Calculations on Mo3Si (Pm-3n) (Cr3Si structure, sheared on the (001) plane in the [010] direction, all other stresses zero) with DFT-PBEsol (remark: past the first instability in r2SCAN) yield a shear stress (true) at 31.5% applied shear strain of 23.9 GPa, a shear stress (true) at 35% applied shear strain of 24.3 GPa, a shear stress (true) at 38.5% applied shear strain of 24.3 GPa and a shear stress (true) at 42% applied shear strain of 23.7 GPa.

With DFT-r2SCAN, we obtain for interstitial F in amorphous In-Ga-Zn oxide (In:Ga:Zn = 5:1:6) (at a site where it rests at charge -1 as a fluoride ion, with F bonded to Ga at 2.02 Å, In at 2.33 Å, Zn at 2.45 Å, Fermi level at the conduction band minimum, against ½F2) (remark: a learned potential made the glass; not checked against measurements; one site in one model; includes a lasting rearrangement of the glass) a defect formation energy E^f[X^q] for q = -1 of -3.16 eV.